Calculated properties

HISS run on V_O with NH added, near the amorphous SiO2/amorphous InGaZnO4 interface, 0.7 Å from interface 2 on the amorphous InGaZnO4 side (remark: one site in one model; shallow levels aren't counted) finished: stable charge with the Fermi level at the VBM of amorphous InGaZnO4 = 2 e, stable charge with the Fermi level at the CBM of amorphous InGaZnO4 = 0.00 e